Simulation summary

At the r2SCAN level, La8AgAl2 (Immm, orthorhombic) shows a principal component of the electric field gradient at the silver site of -3.98 ×10²¹ V/m², a silver electric field gradient (EFG) asymmetry parameter of 0.80, a principal component of the electric field gradient at the aluminum site of 1.21 ×10²¹ V/m², an aluminum electric field gradient (EFG) asymmetry parameter of 0.24, a magnitude of the Al quadrupole coupling constant of 4.29 MHz and a frequency of the uppermost Al NQR line of 1.27 MHz. According to r2SCAN, VFe3Ni4 (I4/mmm) has a principal component of the electric field gradient at the vanadium site of 0.88 ×10²¹ V/m², a vanadium electric field gradient (EFG) asymmetry parameter of 0.00, a magnitude of the V quadrupole coupling constant of 1.11 MHz, a frequency of the uppermost V NQR line of 0.238 MHz, a principal component of the electric field gradient at the nickel site of 1.24 ×10²¹ V/m² and a nickel electric field gradient (EFG) asymmetry parameter of 0.04. At the r²SCAN+U level, InPuBr4 (C2/c, monoclinic) shows a principal component of the electric field gradient at the indium site of -1.96 ×10²¹ V/m², an indium electric field gradient (EFG) asymmetry parameter of 0.35, a magnitude of the In quadrupole coupling constant of 36.5 MHz and a frequency of the uppermost In NQR line of 6.03 MHz. According to r2SCAN, Sc2CoZn3 (R-3m, rhombohedral) has a principal component of the electric field gradient at the scandium site of 0.91 ×10²¹ V/m², a scandium electric field gradient (EFG) asymmetry parameter of 0.00, a magnitude of the Sc quadrupole coupling constant of 4.86 MHz, a frequency of the uppermost Sc NQR line of 1.04 MHz, a principal component of the electric field gradient at the cobalt site of 2.31 ×10²¹ V/m² and a cobalt electric field gradient (EFG) asymmetry parameter of 0.00. At the r2SCAN level, La(SeO3)2 (C2/c, monoclinic) shows a principal component of the electric field gradient at the lanthanum site of -11.9 ×10²¹ V/m², a lanthanum electric field gradient (EFG) asymmetry parameter of 0.01, a magnitude of the La quadrupole coupling constant of 59.1 MHz, a frequency of the uppermost La NQR line of 12.7 MHz, a principal component of the electric field gradient at the selenium site of -28.2 ×10²¹ V/m² and a selenium electric field gradient (EFG) asymmetry parameter of 0.24. At the r2SCAN level, Zr6C2N (P-31m) shows a principal component of the electric field gradient at the zirconium site of 2.33 ×10²¹ V/m², a zirconium electric field gradient (EFG) asymmetry parameter of 0.20, a magnitude of the Zr quadrupole coupling constant of 9.90 MHz, a frequency of the uppermost Zr NQR line of 2.95 MHz, a principal component of the electric field gradient at the carbon site of 0.10 ×10²¹ V/m² and a carbon electric field gradient (EFG) asymmetry parameter of 0.00. At the r²SCAN+U level, Cs2Co(SO4)2·6H2O (P21/c) shows a principal component of the electric field gradient at the cesium site of 2.97 ×10²¹ V/m², a cesium electric field gradient (EFG) asymmetry parameter of 0.91, a magnitude of the Cs quadrupole coupling constant of 0.246 MHz, a frequency of the uppermost Cs NQR line of 0.048 MHz, a principal component of the electric field gradient at the cobalt site of 10.6 ×10²¹ V/m² and a cobalt electric field gradient (EFG) asymmetry parameter of 0.24. At the r²SCAN+rVV10 level, Y5In2Bi2 (Cmce, orthorhombic) shows a principal component of the electric field gradient at the indium site of 10.0 ×10²¹ V/m², an indium electric field gradient (EFG) asymmetry parameter of 0.12, a magnitude of the In quadrupole coupling constant of 187 MHz, a frequency of the uppermost In NQR line of 31.1 MHz, a principal component of the electric field gradient at the bismuth site of 5.43 ×10²¹ V/m² and a bismuth electric field gradient (EFG) asymmetry parameter of 0.88. At the r2SCAN level, RbTl2SbO4 (Cm) shows a principal component of the electric field gradient at the rubidium site of 4.31 ×10²¹ V/m², a rubidium electric field gradient (EFG) asymmetry parameter of 0.40, a magnitude of the Rb quadrupole coupling constant of 13.9 MHz, a frequency of the uppermost Rb NQR line of 7.14 MHz, a principal component of the electric field gradient at the antimony site of -5.09 ×10²¹ V/m² and an antimony electric field gradient (EFG) asymmetry parameter of 0.43. At the r²SCAN+rVV10 level, Li2AlBr5 (Pnnm, orthorhombic) shows a principal component of the electric field gradient at the aluminum site of 0.78 ×10²¹ V/m², an aluminum electric field gradient (EFG) asymmetry parameter of 0.48, a magnitude of the Al quadrupole coupling constant of 2.77 MHz and a frequency of the uppermost Al NQR line of 0.798 MHz. At the r2SCAN level, ScPtGa2 (Cmcm, orthorhombic) shows a principal component of the electric field gradient at the scandium site of -2.97 ×10²¹ V/m², a scandium electric field gradient (EFG) asymmetry parameter of 0.91, a magnitude of the Sc quadrupole coupling constant of 15.8 MHz, a frequency of the uppermost Sc NQR line of 3.08 MHz, a principal component of the electric field gradient at the gallium site of 3.13 ×10²¹ V/m² and a gallium electric field gradient (EFG) asymmetry parameter of 0.12. According to r²SCAN+U+rVV10, KMnBrCl2 (P4/mmm) has a principal component of the electric field gradient at the chlorine site of 9.98 ×10²¹ V/m², a chlorine electric field gradient (EFG) asymmetry parameter of 0.09, a magnitude of the Cl quadrupole coupling constant of 19.7 MHz and a frequency of the uppermost Cl NQR line of 9.87 MHz. At the r²SCAN+rVV10 level, C10H9N (P2_1/c, monoclinic) shows a principal component of the electric field gradient at the nitrogen site of -9.59 ×10²¹ V/m², a nitrogen electric field gradient (EFG) asymmetry parameter of 0.27, a magnitude of the N quadrupole coupling constant of 4.74 MHz and a frequency of the uppermost N NQR line of 3.88 MHz. At the r²SCAN+rVV10 level, PtO2 (Cmce, orthorhombic) shows a principal component of the electric field gradient at the oxygen site of -8.19 ×10²¹ V/m², an oxygen electric field gradient (EFG) asymmetry parameter of 0.02, a magnitude of the O quadrupole coupling constant of 5.07 MHz and a frequency of the uppermost O NQR line of 1.52 MHz. According to r2SCAN, HfFeSi2 (Pnma) has a principal component of the electric field gradient at the hafnium site of -14.9 ×10²¹ V/m², a hafnium electric field gradient (EFG) asymmetry parameter of 0.15, a magnitude of the Hf quadrupole coupling constant of 1212 MHz, a frequency of the uppermost Hf NQR line of 259 MHz, a principal component of the electric field gradient at the iron site of -2.81 ×10²¹ V/m² and an iron electric field gradient (EFG) asymmetry parameter of 0.86. At the r2SCAN level, NbV2Ir (Ama2, orthorhombic) shows a principal component of the electric field gradient at the niobium site of 10.8 ×10²¹ V/m², a niobium electric field gradient (EFG) asymmetry parameter of 0.09, a magnitude of the Nb quadrupole coupling constant of 83.7 MHz and a frequency of the uppermost Nb NQR line of 13.9 MHz. According to r2SCAN, SrPt2Al2 (I4/mmm, tetragonal) has a principal component of the electric field gradient at the strontium site of 5.00 ×10²¹ V/m², a strontium electric field gradient (EFG) asymmetry parameter of 0.00, a magnitude of the Sr quadrupole coupling constant of 36.8 MHz, a frequency of the uppermost Sr NQR line of 6.14 MHz, a principal component of the electric field gradient at the aluminum site of -0.34 ×10²¹ V/m² and an aluminum electric field gradient (EFG) asymmetry parameter of 0.00. According to r2SCAN, LiAc2RuO6 (P2_1/c, monoclinic) has a principal component of the electric field gradient at the lithium site of -0.041 ×10²¹ V/m², a lithium electric field gradient (EFG) asymmetry parameter of 0.62, a magnitude of the Li quadrupole coupling constant of 0.040 MHz, a frequency of the uppermost Li NQR line of 0.021 MHz, a principal component of the electric field gradient at the actinium site of -13.8 ×10²¹ V/m² and an actinium electric field gradient (EFG) asymmetry parameter of 0.35. According to r²SCAN+rVV10, AuAlTe2 (Ibam) has a principal component of the electric field gradient at the aluminum site of 0.39 ×10²¹ V/m², an aluminum electric field gradient (EFG) asymmetry parameter of 0.35, a magnitude of the Al quadrupole coupling constant of 1.39 MHz, a frequency of the uppermost Al NQR line of 0.409 MHz, a principal component of the electric field gradient at the tellurium site of -10.5 ×10²¹ V/m² and a tellurium electric field gradient (EFG) asymmetry parameter of 0.96. At the r2SCAN level, YAg2Zn2 (I4/mmm) shows a principal component of the electric field gradient at the yttrium site of 3.64 ×10²¹ V/m², an yttrium electric field gradient (EFG) asymmetry parameter of 0.00, a principal component of the electric field gradient at the silver site of -4.14 ×10²¹ V/m², a silver electric field gradient (EFG) asymmetry parameter of 0.00, a principal component of the electric field gradient at the zinc site of -1.61 ×10²¹ V/m² and a zinc electric field gradient (EFG) asymmetry parameter of 0.00. At the r2SCAN level, SrIrO3 (R-3c, rhombohedral) shows a principal component of the electric field gradient at the strontium site of 5.32 ×10²¹ V/m², a strontium electric field gradient (EFG) asymmetry parameter of 0.04, a magnitude of the Sr quadrupole coupling constant of 39.2 MHz, a frequency of the uppermost Sr NQR line of 6.54 MHz, a principal component of the electric field gradient at the oxygen site of 13.3 ×10²¹ V/m² and an oxygen electric field gradient (EFG) asymmetry parameter of 0.08. According to r2SCAN, BaMg11Pd (C2/m, monoclinic) has a principal component of the electric field gradient at the barium site of 4.49 ×10²¹ V/m², a barium electric field gradient (EFG) asymmetry parameter of 0.41, a magnitude of the Ba quadrupole coupling constant of 25.6 MHz, a frequency of the uppermost Ba NQR line of 13.2 MHz, a principal component of the electric field gradient at the palladium site of -2.71 ×10²¹ V/m² and a palladium electric field gradient (EFG) asymmetry parameter of 0.95. According to r2SCAN, MgHf3Zr2N6 (C2/m, monoclinic) has a principal component of the electric field gradient at the magnesium site of 0.09 ×10²¹ V/m², a magnesium electric field gradient (EFG) asymmetry parameter of 0.19, a magnitude of the Mg quadrupole coupling constant of 0.445 MHz, a frequency of the uppermost Mg NQR line of 0.133 MHz, a principal component of the electric field gradient at the zirconium site of -0.61 ×10²¹ V/m² and a zirconium electric field gradient (EFG) asymmetry parameter of 0.12. According to r2SCAN, Nb5Cr4Mn (P4/mmm, tetragonal) has a principal component of the electric field gradient at the manganese site of -1.40 ×10²¹ V/m², a manganese electric field gradient (EFG) asymmetry parameter of 0.00, a magnitude of the Mn quadrupole coupling constant of 11.2 MHz and a frequency of the uppermost Mn NQR line of 3.36 MHz.